First-principles data

## ZnInAlSe4 in I-4
r2SCAN+rVV10 results
conduction-band density-of-states effective mass: 0.19 m_e
effective DOS Nc (T = 300 K): 2.2e+18 cm⁻³
energy separation to the next conduction band: 1.35 eV
effective mass of a hole (m*h): 0.87 m_e
hole DOS mass mdh: 1.9 m_e
effective density of states for holes at T = 300 K: 6.6e+19 cm⁻³

## Br2Cl4K2Zr in C2/m
r2SCAN+rVV10 results
conduction-band density-of-states effective mass: 8.8 m_e
effective DOS Nc (T = 300 K): 6.5e+20 cm⁻³
energy separation to the next conduction band: 0.00 eV
effective mass of a hole (m*h): 3.9 m_e
hole DOS mass mdh: 10 m_e
effective density of states for holes at T = 300 K: 8.2e+20 cm⁻³